r2SCAN predicts that cleavage on the (101) plane of CuAl2 in I4/mcm (C16 structure, cut between atomic planes 1.20 Å apart, with Al outermost on both sides) (remark: not checked against measurements) has a relaxed cleavage energy (sum over both faces, 1×1 cell) of 2.45 J/m^2, an unrelaxed cleavage energy (total for both faces) of 2.58 J/m^2, a σ_max of the rigid traction–separation curve of 17.0 GPa, a separation δ at maximum traction of 0.55 Å and an unrelaxed work of separation per bond broken of 0.31 eV.
r²SCAN+rVV10 on r²SCAN geometries predicts that mode I cleavage on (11-20) in hexagonal tantalum nitride in P-62m (ε polymorph, d = 1.58 Å between the separated planes, N outermost on one side, Ta on the other) (remark: not checked against measurements; may depend on the slab's thickness; r2SCAN probably overstates the clean faces' magnetism; the clean faces are a reconstruction, which may need heat to form) has a relaxed cleavage energy (sum over both faces, 1×1 cell) of 5.67 J/m^2.
r²SCAN+rVV10 on r²SCAN geometries predicts that mode I cleavage on (10-10) in hexagonal boron nitride in P63mc (wurtzite phase, interplanar distance 1.47 Å at the cut, each surface terminated by B and N) (remark: not checked against measurements) has a relaxed cleavage energy (sum over both faces, 1×1 cell) of 4.87 J/m^2, an unrelaxed cleavage energy (total for both faces) of 9.01 J/m^2 and a critical stress σ_c for rigid cleavage, estimated at the r²SCAN peak-stress opening of 83.8 GPa.
PBEsol on rescaled r²SCAN geometries gives mode I cleavage on (001) in orthorhombic titanium digermanide in Fddd (C54 structure, axes b < a < c, cut between atomic planes 2.19 Å apart, with Ti and Ge outermost on both sides, reconstructed in a cell of 5.04 × 8.63 Å) (remark: not checked against measurements; the slab may have begun to change phase, so it may depend on the thickness) a work of cleavage into two relaxed surfaces with the energetically most favourable structure found at the r2SCAN level of 3.70 J/m^2.
PBEsol on rescaled r²SCAN geometries predicts that (0001) cleavage through a layer of substitutional Sn on Ru sites in hexagonal ruthenium in P63/mmc (Γ_Sn = 3.95 nm⁻² (1 per 4 primitive 2D cells), cell charge q = 0, cleaved between atomic planes spaced by 2.13 Å) (remark: not checked against measurements; may be of another magnetic state) has a Griffith work of fracture after relaxation (both fracture surfaces together) of 4.63 J/m^2.
HSE06 on r²SCAN geometries gives cleavage on the (100) plane of BaF2 in Fm-3m (fluorite-type structure, a cut that shares one atomic plane's atoms between the two sides, with F outermost on both sides) (remark: not checked against measurements) a relaxed cleavage energy (sum over both faces, 1×1 cell) of 1.321 J/m^2.
PBEsol on rescaled r²SCAN geometries predicts that mode I cleavage on (0001) in hexagonal osmium in P63/mmc (bulk interplanar distance at the cut d = 2.16 Å) (remark: not checked against measurements) has a relaxed cleavage energy (sum over both faces, 1×1 cell) of 6.80 J/m^2, an unrelaxed cleavage energy (total for both faces) of 7.00 J/m^2 and a critical stress σ_c for rigid cleavage, estimated at the r²SCAN peak-stress opening of 50.6 GPa.
RPBE on rescaled r²SCAN geometries gives mode I cleavage on (110) in orthorhombic hafnium disilicide in Cmcm (C49-type, c < a < b, cut at a 0.70 Å plane spacing, symmetric Si termination) (remark: not checked against measurements; may be of another magnetic state; may depend on the slab's thickness; the slab may have begun to change phase, so it may depend on the thickness) a relaxed cleavage energy (sum over both faces, 1×1 cell) of 3.22 J/m^2.